DFT results

Ga3PAs2, (010)-oriented slab, ~10 Å slab cut parallel to the {10-10} planes of the hexagonal parent structure
functional: DFT-PBEsol
ionization energy: 4.90 eV

HfSn2GeO8 (space group Cmmm, orthorhombic), (0 1 0) face, 10.0 Å slab
functional: DFT (r2SCAN)
ionization energy: 7.44 eV

Ba4GeBr4 (space group C2/m, monoclinic), (0 0 1) face, 10.0 Å slab
functional: hybrid DFT (HSE06)
ionization energy: 3.25 eV

corundum-type In2O3 (space group R-3c), (0001) surface, 9.7 Å film
functional: DFT-PBEsol
ionization energy: 6.58 eV
measured: In2O3 (Ia-3): ionisation energy = 8.15 eV

Cd2SeTe (space group Pmc21, orthorhombic), (1 1 0) face, 11.5 Å slab
functional: BLYP
ionization energy: 5.21 eV

As (arsenic) (space group P-3m1, trigonal), atomically thin sheet, 1L
functional: OFR2
ionization energy: 5.49 eV

In4GaP4Sb (space group Imm2, orthorhombic), (1 0 0) face, 8.4 Å slab
functional: DFT (LDA)
ionization energy: 4.76 eV

ZrMoSe4 (space group Cm), sheet, 2 layers
functional: optPBE-vdW
remark: doubtful
ionization energy: 5.96 eV

MgV2Cl6 (space group C2/m, monoclinic), atomically thin sheet, 1L
functional: DFT (LDA)
remark: not the ground state
ionization energy: 4.63 eV

beta-TeI (space group C2/m), sheet, 1 layer
functional: r2SCAN+D3(BJ)
ionization energy: 6.07 eV

Pt3Se4Te2, bismuth substituting for platinum (Bi_Pt) (next to 3 Se and 3 Te) in a sheet, 1 out of 9
functional: hybrid DFT (HSE06)
remark: doubtful
ionization energy: 5.15 eV

In4GaAs2Sb3 (space group Imm2, orthorhombic), (0 1 0) face, 8.9 Å slab
functional: DFT (r2SCAN)
ionization energy: 4.76 eV